First-principles data

formula  symmetry  system  functional  remark  net moment [μB per atom]
calcium manganese oxide (Ca5Mn4O9)  Cm, No. 8  -  PBE+U  -  0.00
zirconium tantalum cobalt boride (ZrTa2Co3B5)  P6_3/mmc, No. 194  -  DFT (PBE)  -  0.00
calcium chromium nickel oxide (CaCr3Ni4O12)  Im-3, No. 204  -  PBE+U  -  0.60
barium monoferrite (BaFe2S4)  I4/m, No. 87  biaxially strained by +2.4% in the (001) plane, cell otherwise fixed  r²SCAN+rVV10  -  0.00
manganese selenide (Mn2Se3)  R-3, No. 148  -  DFT (PBEsol)  -  0.00
dicobalt germanide  Pnma, No. 62  -  DFT-LDA  -  0.15
magnesium copper oxide (MgCu3O4)  P-43m, No. 215  -  vdW-DF-cx  -  0.26
chromium vanadium telluride (CrVTe4)  P2/m, No. 10  [010], [001] shear strain component = +1.8%  vdW-DF-cx  -  0.61
Li2Mn2Ge2O7  Ama2  -  PBE+U  -  0.00
BaSrCoNiO5  Pmmm, No. 47  at 6 GPa  PBE+U  doubtful: the cell isn't fully relaxed  0.53
lithium cobalt fluoride (LiCoF4)  P2_1/c, No. 14  ferromagnetic (001) planes stacked antiferromagnetically  DFT (PBE)  -  0.00
barium cobalt hafnium oxide (BaCo2HfO6)  R-3c, No. 167  -  PBE+U  -  0.00
BaFe2HfO6  P4/mmm  -  revTPSS  -  0.24
manganese iron germanide (Mn3Fe3Ge2)  P-6m2, No. 187  uniaxially strained by -3% along [0001]  DFT (PBEsol)  -  1.28
cobalt palladium boride (Co3PdB2)  Fmm2, No. 42  in the ferromagnetic phase  r2SCAN meta-GGA  -  0.71
Pt-Ni compound Pt2Ni3  I4/mmm, No. 139  -  DFT (PBEsol)  -  0.50
CoZr2O5  Cmcm  -  r2SCAN meta-GGA  -  0.38
Mo-Mn compound MoMn  Cmmm, No. 65  -  DFT (PBEsol)  -  0.66
Fe-Co-Pd-Ni compound Fe2Co3PdNi2  Pmm2, No. 25  -  TPSS  -  1.52
hafnium vanadium oxide (HfVO4)  P-42_1m, No. 113  -  DFT (PBE)  -  0.17
V3Co2NiSi3  P3m1  +0.8% uniaxial strain along [1-100]  DFT (PBE)  -  0.08
Pd-Ni compound PdNi  R-3m, No. 166  uniaxially strained by -1.5% along [11-20], zero transverse strain  DFT (PBE)  -  0.50
barium chromium iridium germanide (Ba2Cr2Ir4Ge3)  Cmcm, No. 63  -  DFT (PBE)  -  0.46
vanadium disulfide  -  two-dimensional structure, in-plane strain: +1.2%, biaxial  DFT (PBEsol)  doubtful  0.05